DFT results

DFT (r2SCAN) gives substitutional Al at the Ti site in an amorphous Al2O3 stack between TiN(001) electrodes with 5.2 extra O/nm² (site coordinated to 5 N and 1 O, 2.0 Å from the electrode's surface plane at interface 1, 8.6×10¹³ cm⁻²) (remark: one site in one model; the defect moves or rebonds away from this site; includes another atom's leaving its site) a nearest-neighbor distance of the Al atom, to O of 1.84 Å and a charge state of the Al atom by Bader charge partitioning of 2.59 e. DFT (r2SCAN) gives Al on Ru's site in a stack of amorphous Al2O3 between Ru(0001) electrodes (electrode termination layer at interface 1, bonded to 1 O and 9 Ru atoms, sheet density 10.5×10¹³/cm²) (remark: one site in one model) a nearest-neighbor distance of the Al atom, to O of 1.78 Å and a charge state of the Al atom by Bader charge partitioning of 2.11 e. DFT (r2SCAN) gives Al on Mo's site in a stack of monoclinic HfO2(010) between Mo(110) electrodes with 5.6 more O per nm² (electrode termination layer at interface 1, bonded to 9 Mo and 2 O atoms, sheet density 9.4×10¹³/cm²) (remark: one site in one model) a nearest-neighbor distance of the Al atom, to O of 1.88 Å and a charge state of the Al atom by Bader charge partitioning of 1.68 e. DFT (r2SCAN) gives W-site Al in the W(110)/a-Al2O3/W(110) junction enriched in O by 6.2 atoms/nm² (electrode termination layer at interface 1, bonded to 2 O and 6 W atoms, sheet density 8.8×10¹³/cm²) (remark: one site in one model) a nearest-neighbor distance of the Al atom, to O of 1.95 Å and a charge state of the Al atom by Bader charge partitioning of 1.71 e. DFT (r2SCAN) predicts that the Al_Ti substitutional defect in the TiN(001)/m-ZrO2(010)/TiN(001) heterostructure with 5.5 O/nm² in excess (site coordinated to 5 N and 1 O, 1.0 Å from the electrode's surface plane at interface 1, 9.2×10¹³ cm⁻²) (remark: one site in one model; the defect moves or rebonds away from this site) has a nearest-neighbor distance of the Al atom, to O of 1.71 Å and a charge state of the Al atom by Bader charge partitioning of 2.53 e. DFT (r2SCAN) gives Al on W's site in a stack of monoclinic HfO2(010) between W(110) electrodes with 5.6 more O per nm² (electrode termination layer at interface 1, bonded to 1 O and 10 W atoms, sheet density 9.4×10¹³/cm²) (remark: one site in one model) a nearest-neighbor distance of the Al atom, to O of 1.87 Å and a charge state of the Al atom by Bader charge partitioning of 1.59 e.